Calculated properties

compound  system  functional  remark  result
pristine (-111) facet of m-ZrO2  Cl atom (bonded to 2 Zr of the surface) of reacted GeCl4 (split into Cl3Ge (on O and Zr) and Cl (on Zr)), adsorption density 0.75 nm⁻²  r2SCAN ΔSCF on r2SCAN+rVV10 geometries  not checked against measurements; other products may be lower  Cl 2p3/2 binding energy shift relative to Cl bonded to Ge in gas-phase GeCl4 -3.23 eV; initial-state contribution to the Cl 2p3/2 core-level shift relative to Cl bonded to Ge in gas-phase GeCl4 -1.70 eV; final-state contribution to the Cl 2p3/2 core-level shift relative to Cl bonded to Ge in gas-phase GeCl4 -1.53 eV
bare Ru(0001)  Cl atom (in Cl3Si; bonded to Si) of the adsorbed product of the step SiCl4 → SiCl3* + Cl*, coverage 0.99 per nm²  RPBE ΔSCF on r2SCAN+rVV10 geometries  not checked against measurements; the product may have lower forms  Cl 2p3/2 binding energy shift relative to Cl bonded to Si in gas-phase SiCl4 (work function of the adsorbate-free surface added) -2.59 eV